First-principles data

- rhombohedral BH₆Li₂N (#148): HSE computed bandgap 5.7 eV
- tetragonal AgAu₆Pt (#123): r²SCAN shortest Au–Au distance 2.86 angstrom, shortest Ag–Au bond length 2.88 angstrom, shortest Pt–Au bond length 2.88 angstrom
- cubic CuGaMn₄Se₈ (#216): r2SCAN + SOC Cu orbital magnetic moment (spin quantization axis along a) 0.011 Bohr magnetons, Mn orbital magnetic moment (spin quantization axis along a) 0.015 Bohr magnetons
- tetragonal AlCLa₂Y (#123): r²SCAN principal EFG component Vzz at the Al site -0.35 ×10²¹ V/m², quadrupole asymmetry parameter for aluminum 0.00, magnitude of the Al quadrupole coupling constant 1.23 MHz, highest pure quadrupole resonance frequency of aluminum 0.369 MHz, principal EFG component Vzz at the C site 0.10 ×10²¹ V/m², quadrupole asymmetry parameter for carbon 0.00
- rhombohedral CuHO₄P (#148): r²SCAN elastic tensor component C15 5.7 GPa
- cubic CaIn₅O₈ (#216): r²SCAN principal EFG component Vzz at the Ca site 0.00 ×10²¹ V/m²
- Cs6NpO6 (R-3): r²SCAN elastic tensor component C11 45.8 GPa, elastic tensor component C12 15.2 GPa, elastic tensor component C13 16.2 GPa, elastic tensor component C33 33.6 GPa, elastic tensor component C44 17.6 GPa, elastic tensor component C14 5.6 GPa
- cubic AlBaPd (#198): r²SCAN average volume of barium atoms by Bader partitioning 29.4 Å3, average volume of palladium atoms by Bader partitioning 36.7 Å3, average volume of aluminum atoms by Bader partitioning 17.1 Å3
- Ag2In4Ga (C2/m): r²SCAN mean Bader charge on silver atoms -0.36 e, mean Bader charge on indium atoms 0.23 e, mean Bader charge on gallium atoms -0.21 e
- monoclinic Al₅Co₂Zr₄ (#10): r²SCAN density of states at the Fermi level 0.44 per eV per atom
- orthorhombic LaInO3 (Pnma): r²SCAN 5p-projected electron count per In site in the occupied bands 0.7, centroid of the occupied In 5p PDOS (E_VBM = 0) -2.67 eV, 2p-projected electron count per O site in the occupied bands 4.9, centroid of the occupied O 2p PDOS (E_VBM = 0) -1.52 eV
- cubic AlF₆H₆KO₂ (#205): r²SCAN r2SCAN Eg w/o SOC 7.91 eV